DFT results

Within hybrid DFT (HSE06), ZrCu₂CaS₄ (Pc) (biaxial ε∥ = +3.6%, (100) plane) is found to have a calculated band-gap energy of 1.49 eV. Within DFT (r2SCAN), RbAgSe (F-43m) is found to have a calculated band-gap energy of 0.80 eV. Within DFT (LDA), AlB₅N₅P (P3m1) (P = 8 GPa) is found to have a calculated band-gap energy of 0.00 eV. GeSiN₂O (Cm) (+3% strain along [010], no Poisson relaxation) was studied in DFT (LDA), where its calculated band-gap energy equals 3.09 eV. Within rev-vdW-DF2, SnHgS₂ (P6̄m2) (with the lattice vectors of CdSnS₂) is found to have a calculated band-gap energy of 0.00 eV. Hg₂PBr (P3m1) was studied in TPSS, where its calculated band-gap energy equals 0.00 eV. Within DFT (LDA), AlCl3 (C2/m) (+1% uniaxial strain along [010]) is found to have a calculated band-gap energy of 4.86 eV. Within PBE+D3(BJ), O1-nickel(IV) oxide (P3̄m1) is found to have a calculated band-gap energy of 0.79 eV.